Within r²SCAN, the (101) facet of NdNi2As2 [I4/mmm] (outermost layer As, subsurface Ni) is found to have a WF of 4.73 eV.
Within r²SCAN, quadruple perovskite CaCu$_{3}$Ru$_{4}$O$_{12}$(1 1 0) surface (terminated by a half-occupied layer of O, with 2 O and O beneath) is found to have a WF of 5.92 eV.